Formula  Symmetry  Case  Theory  Remark  Result
Al(100) slab, initially bare, with N surface coverage of 12.6 atoms per square nanometre  -  1.27 nm² supercell  r²SCAN+rVV10  a rebuilt layer, which a real surface needn't reach; from a provisional projection  mean N-Al ICOHP (added N bonded to 3 Al) -6.69 eV; mean N-Al bond order ICOBI (added N bonded to 3 Al) 0.81
α-cristobalite SiO2(101) with 4.9 single silanols per nm²  -  band of the O-H stretch of OH bonded to Si (2 modes per cell) at the reacting site after the step O-SiMe3* + WF6 → O-WF5* + SiMe3F (earlier: SiMe3(NMe2) binds at O-H and loses NMe2 as HNMe2), 1.6 nm² cell  r²SCAN+rVV10  the product may have lower forms  mean length of the stretching bonds 0.961 Å; Cartesian force constant between the bond's two atoms (along the bond) 50.0 eV/Å²
TaC  Fm-3m  Ir on Ta's site  r²SCAN  -  Bader charge of Ir 0.58 e; magnetic moment of Ir 0 μB; relaxation volume -0.6 Å³; shortest Ir-C distance 2.23 Å
IrSi  Pnma  Ca migration by the vacancy mechanism, on Si's site, paired with a vacancy of Si, axes b < a < c, rich limits set by the pure elements or spontaneous vacancies, ignoring other compounds  PBEsol on r²SCAN geometries  the same calculation in r2SCAN missed its lab check; the whole cell distorts, so it may depend on the cell's size; may not be converged with the cell's size; an upper bound; diffusion in real samples may be far faster  activation energy of diffusion with equilibrium vacancies (Ir-rich) 2.72 eV; activation energy of diffusion with equilibrium vacancies (Si-rich) 4.18 eV
elementary step TaI5* → TaI4* + I* on the I-precovered (5.7 per nm²) Al-terminated Al3Ta(110) surface  -  supercell area of 1.4 nm²  harmonic transition-state theory on r²SCAN+rVV10//rev-vdW-DF2  the same calculation in rev-vdW-DF2 missed its lab check on clean surfaces' barriers; the layer rearranges into a higher form than its reference, and a lower one may exist; any barrier to entering the layer is left out; no saddle was found on the path; may be too fast, as any rise to the separated fragments isn't counted  log10 of the reaction probability per collision from the gas (300 °C, if the layer doesn't block it) -3.4
amorphous GaZnO_x (Ga/Zn = 1/2)  -  O atom (bonded to 2 Ga and 1 Zn; 2.82 Å from the defect) at an O vacancy holding one H (charge +1; as H on metal; the missing O was bonded to 1 Ga and 3 Zn; nearest metals Ga at 1.8 Å, Zn at 2.0 Å, Zn at 2.3 Å, Zn at 3.1 Å and Ga at 3.4 Å)  r²SCAN  not checked against measurements; a learned potential made the glass; includes a lasting rearrangement of the glass; without the cell's charged background, about 0.2 eV higher per unit of positive charge; with the core hole its sign may differ  initial-state O 1s binding-energy shift (relative to its element's mean in the defect-free film) 0.66 eV; initial-state O 1s binding-energy shift (relative to the same atom without the defect) 0.40 eV
gaseous SnHEt  -  name: ethylhydridotin  G0W0@ωB97X-D3(BJ)//ωB97X-D3(BJ)  not checked against measurements  binding energy of occupied level 2 (counted from the highest, with levels of like energy grouped) 10.0 eV; binding energy of occupied level 3 (counted from the highest, with levels of like energy grouped) 12.6 eV; binding energy of occupied level 4 (counted from the highest, with levels of like energy grouped) 12.9 eV; binding energy of occupied level 5 (counted from the highest, with levels of like energy grouped) 14.2 eV; binding energy of occupied level 6 (counted from the highest, with levels of like energy grouped) 15.2 eV; binding energy of occupied level 7 (counted from the highest, with levels of like energy grouped) 15.3 eV
GaN(0001) surface with 3/4 of the topmost Ga atoms terminated by OH and the remaining 1/4 by H2O  -  N atom (in C6H8N, which has no bond to the surface; bonded to 3 H and C; donating 3 H bonds to O) of reacted aniline (turned into C6H8N (with H from the slab, with no bond to the surface)), coverage 0.95 × 10¹⁴ cm⁻²  r²SCAN ΔSCF on r²SCAN+rVV10 geometries  its lab check passed, but had no case like this; the slab has an unscreened polarization field; the surface is metastable, as it has a lower form; other products may be lower  final-state (screening) part of the N 1s shift (relative to the substrate's own line) 1.94 eV
amorphous In-Ga-Zn-O (In:Ga:Zn = 3:2:1)  -  Ga atom (bonded to 4 O; 3.75 Å from the defect) at an O vacancy holding one H (charge -1; as H on metal; the missing O was bonded to 2 In and 1 Ga; nearest metals Ga at 1.9 Å, In at 2.3 Å, In at 2.3 Å, In at 3.3 Å and In at 3.5 Å)  r²SCAN  not checked against measurements; a learned potential made the glass; it may ionize in a larger cell; metals trap two of the electrons, and in HSE06 such forms are almost never as stable as charge +1; without the cell's charged background, about 0.2 eV higher per unit of positive charge; with the core hole its sign may differ  initial-state Ga 1s binding-energy shift (relative to its element's mean in the defect-free film) -0.44 eV; initial-state Ga 1s binding-energy shift (relative to the same atom without the defect) 0.02 eV
amorphous In-Ga-Zn-O (In:Ga:Zn = 5:1:6)  -  Zn atom (bonded to 5 O; 3.38 Å from the defect) at interstitial H (charge -1; as a hydroxyl; nearest metals Zn at 2.4 Å, In at 2.4 Å, Zn at 2.4 Å, In at 2.5 Å and Zn at 2.9 Å)  HSE06 on r²SCAN geometries  such values missed their lab check; a learned potential made the glass; the structure isn't a minimum in HSE06; it may ionize in a larger cell; metals trap two of the electrons, and in HSE06 such forms are almost never as stable as charge +1; the sign means little, as η is near 1  quadrupole coupling C_Q of ⁶⁷Zn -24.3 MHz
diamond cubic Si  Fd-3m  Al on Si's site next to Se on Si's site, charge 0, spin 1/2, about C3v symmetry, nucleus: Si with 4 Si at 2.35 to 2.36 Å, 5.83 Å from the atom with the most spin, mean of 3 alike  DD-PBE0 on HSE06 geometries  probably depends on the cell's size  net spin on the atom (in its Voronoi cell) 0.004 electrons
4H-SiC  P63mc  As on Si's site next to N on C's site, in its lowest form at each charge  HSE  not checked against measurements  transition level above valence band (+1/0) 1.78 eV; pressure coefficient of the transition level's height above the valence band (+1/0) 14 meV/GPa; pressure coefficient of the transition level's depth below the conduction band (+1/0) -12 meV/GPa
amorphous In-Ga oxide (In:Ga = 1:5)  -  O atom (bonded to 3 Ga at 1.83 to 1.96 Å), defect-free, quenched sample 6  r²SCAN  such values missed their lab check; a learned potential made the glass  quadrupole coupling C_Q of ¹⁷O 6.15 MHz; field-gradient asymmetry η 0.10
rutile TiO2  P42/mnm  Os on Ti's site, net spin 0 μB at charge +4 and 1 μB at charge +3  DD-r²SCAN + one-dimensional multiphonon theory with HSE06 coupling  an unsure charge correction; depends on the cell's size; the host also self-traps holes; other routes probably dominate; such values missed their lab check badly, and real capture can be far faster  direct multiphonon capture cross-section at 300 K (hole capture at charge +3) 4.5e-19 cm²
S solutes at the symmetric Σ3 (111)[1-10] tilt boundary in bcc W  -  solute in interstitial positions, 1.44 per nm² of boundary area  LAK + Landauer transport  the same calculation in r2SCAN missed its lab check on pure metals' clean boundaries; may not be converged  specific resistance added to the clean boundary's -0.27 fΩ m²; specific resistance 1.41 fΩ m²; mean electron reflection probability 50.9 %; Landauer conductance per area 0.3615 ×10¹⁵ S/m²
reaction Ru(chd)* → Ru* + chd* on Al/Ru-terminated RuAl(110)  -  chd: 1,3-cyclohexadiene  r²SCAN+rVV10//rev-vdW-DF2  this method puts whole depositions too far uphill; the slab's lower magnetic state isn't used  reaction energy (each species adsorbed separately) 0.31 eV
the gas-phase reaction MoO2(acac)2 + cyclo[NHSiH2NHSiH2] → MoO2(cyclo[NSiH2NHSiH2])(acac) + Hacac  -  second reactant: a molecular model of a silazane ring of two Si; surface modeled: silicon nitride; Hacac: acetylacetone (enol), acac: acetylacetonate  transition-state theory with Eckart tunneling on ωB97M-V//ωB97X-D3(BJ) (ωB97X-V for some structures)  not checked against measurements; a structure keeps a stray imaginary mode  log10 of the reaction probability per collision (100 °C, high-pressure limit) -7.6; log10 of the reaction probability per collision (200 °C, high-pressure limit) -7.3; log10 of the reaction probability per collision (300 °C, high-pressure limit) -7.1; log10 of the reaction probability per collision (400 °C, high-pressure limit) -7.0
β-Ga2O3  C2/m  Bi on Ga's site, octahedral Ga site, neutral, 1e20 defects/cm³, axes b < c < a  r²SCAN + T-matrix and Boltzmann transport  this method missed its lab check  lattice thermal conductivity at 300 K (along a) 9.19 W/(m K); lattice thermal conductivity at 300 K (along b) 15.2 W/(m K); lattice thermal conductivity at 300 K (perpendicular to a and b) 11.7 W/(m K)
V_Si near the Si3N4/Si(001) interface  -  d = 1.2 Å into Si from interface 1, site coordinated by 2 N and 2 Si atoms  TASK  one site in one model; shallow levels aren't counted; the defect moves or rebonds away from this site; includes a wider rearrangement of the stack; its rebonding leaves an atom further out short of a bond  stable charge with the Fermi level at the VBM of Si 0.00 e; stable charge with the Fermi level at the CBM of Si -1 e
cubic SrTiO3 (Pm-3m) with La/(La+Sr) = 6.25% (1.0×10²¹ cm⁻³)  -  periodically doped with neutral impurities, r2SCAN cell parameters from before doping, excluding SOC  LAK on r²SCAN geometries  not checked against measurements; forms that distort the whole host were lower  shift of the valence band edge on doping (aligned at the host's cores) -0.059 eV; spectral weight kept by the valence band edge 99 %; share of the valence band edge on La 0.2 %; shift of the conduction band edge on doping (aligned at the host's cores) 0.058 eV; spectral weight kept by the conduction band edge 100 %; share of the conduction band edge on La 0.2 %
Mo(CO)6 on fluorinated r-SnO2(110) with terminal and bridging F densities of 4.7 and 4.7 nm⁻²  -  undissociated, 0.78 molecules/nm²  r²SCAN+rVV10  the gap nearly closes, so it's sensitive to the cell and method  shortest nonbonded distance from adsorbate O to surface Sn 3.48 Å; largest change in Mo-C bond length on adsorption 0.023 Å
gas-phase abstraction Mo((CH3)3CN)2Cl2 + SiCl3 → Mo((CH3)3CN)2Cl + SiCl4  -  -  ωB97X-D3(BJ)  -  Hirshfeld charge on the Mo in the first product 0.64 e; Si-Cl distance (new bond in the second product) 2.02 Å; Si-Cl Mayer bond order (new bond in the second product) 1.25; Hirshfeld charge on the Si in the second product 0.34 e
inward transport of hydrogen atoms at the (111)-oriented molybdenum surface  -  most weakly bound H adatom at a coverage of 9.7 atoms/nm² (5 per cell), the rest remaining adsorbed, from its most stable surface site to its most stable subsurface site within 2.15 Å of the surface  BEEF-vdW on rescaled rev-vdW-DF2 geometries  not checked against measurements  overall barrier (without zero-point energy) 1.20 eV
antimony(III) telluride (Sb2Te3)  -  lattice Sb atom given an initial recoil energy, tetradymite, 6 × Te coordination, 140-atom box at 0 K, r2SCAN+rVV10 equilibrium lattice, recoil about 3° off [10-10] and 42° off a bond, impact parameter 2.1 Å to the Te atom 2.4 Å downstream, one 9.95 eV trajectory  r²SCAN molecular dynamics  -  distance of the struck atom from its site (at 860.38 fs) 2.21 Å
aqueous protolytic equilibrium [Cr(C5H7O2)(H2O)4]²⁺ ⇄ [Cr(C5H7O2)(OH)(H2O)3]⁺ + H⁺  -  ligand, in any protonation state: acetylacetonate  PBE0-D3(BJ)/SMD//B3LYP-D4 with 12 explicit outer waters  the same calculation in ωB97M-V/SMD missed its lab check; the method's mean absolute error on like measurements is 2.2 log units  pKa at 25 °C 3.2
single O atom inserted into amorphous Cu50Zr50  -  in one cell, at the highest saddle of the easiest endless path, with nearby atoms Zr 2.11, Zr 2.13, Cu 2.17, Zr 2.28, Zr 2.38 Å away, without zero-point energy  PBEsol on rescaled r²SCAN geometries  not checked against measurements; for H in metallic glasses such barriers are mostly above the measured ones; a learned potential made the glass  activation energy of permeation (per atom, from triplet O2 gas) -4.08 eV; activation energy of diffusion 1.59 eV
a-InGaZnO4  -  Ga atom (neighbours O at 1.79, 1.84 and 1.85 Å; nearest metal Zn at 2.97 Å; 2.17 Å from the defect) at an O vacancy holding one H (charge 0; as H on metal; the missing O was bonded to 2 Ga and 2 Zn; nearest metals Zn at 1.7 Å, Zn at 2.0 Å, Ga at 2.2 Å, Ga at 2.4 Å and Zn at 3.4 Å)  HSE06 on r²SCAN geometries  not checked against measurements; a learned potential made the glass; this method's Ga and In couplings were 30 to 70% too small in two measured radicals; the isotropic part lacks core polarization; this form is never the stable one in HSE06  isotropic ⁶⁹Ga hyperfine coupling 648 MHz; principal ⁶⁹Ga hyperfine value (smallest in size) 591 MHz; principal ⁶⁹Ga hyperfine value (middle in size) 599 MHz; principal ⁶⁹Ga hyperfine value (largest in size) 754 MHz
Y-doped InGaZnO4 (R3m, 6.25% of Zn sites, 7.7×10²⁰ cm⁻³)  -  crystal with separate Ga and Zn layers, neutral dopants in a periodic supercell, undoped r2SCAN lattice parameters, without SOC  LAK on r²SCAN geometries  the same calculation in HSE06 missed its lab check  calculated change in the band gap on doping (between the host-like band edges) 0.092 eV
amorphous GaZnO_x (Ga/Zn = 2/1)  -  Ga atom (bonded to 4 O; 3.94 Å from the defect) at interstitial H (charge +1; as a hydroxyl; nearest metals Ga at 2.5 Å, Ga at 2.6 Å, Ga at 2.7 Å, Zn at 2.9 Å and Ga at 2.9 Å)  HSE06 on r²SCAN geometries  such values missed their lab check; a learned potential made the glass; includes a lasting rearrangement of the glass  quadrupole coupling C_Q of ⁷¹Ga -9.0 MHz
aqueous cleavage of the Ge-O bond of Ge(GeH3)3-OH (a cluster model of germanium) by F⁻  -  explicit solvation by 3 further H2O, 1 mol dm⁻³ etchant, associative mechanism as an alternative to the lowest route found  PBE0-D3(BJ)/SMD//B3LYP-D4  this method missed its lab check; rough, as a constrained structure stands in for a saddle  Gibbs energy barrier at 25 °C (largest rise from the reactants or any minimum reached first) 89.1 kJ/mol
H2SO5-mediated Si–Si oxidation in water at the Si(OH)F-Si edge unit of a Si(100) cluster model (ten-atom Si cage, dangling bonds saturated with hydrogen)  -  extra explicit H2O: 3, etchant: 1 M and preassociated, oxidation: multistep  ωB97M-V/C-PCM//B3LYP-D4  this method missed its lab check  Gibbs energy of the reactant complex relative to the separated reactants (25 °C) 21.1 kJ/mol; Gibbs energy of the first transition state relative to the separated reactants (Si-O forms and H transfer, 25 °C) 71.0 kJ/mol; Gibbs energy of the intermediate relative to the separated reactants (adduct, 25 °C) 77.8 kJ/mol; Gibbs energy of the second transition state relative to the separated reactants (Si-O forms, Si-Si breaks, O-O breaks and H transfer, 25 °C) 91.5 kJ/mol; Gibbs energy of the product complex relative to the separated reactants (25 °C) -509.7 kJ/mol
HfO2  Pca21  Si on Hf's site next to Ti on Hf's site, charge -3, spin 3/2, about C1 symmetry  DD-PBE0 on HSE06 geometries  a state with opposed spins is lower; the ground state is unsure; the electron may be partly the host's own  net spin on all the Hf atoms 0.13 electrons; net spin on all the O atoms 0.61 electrons; net spin on all the Si atoms 0.60 electrons; net spin on all the Ti atoms 1.66 electrons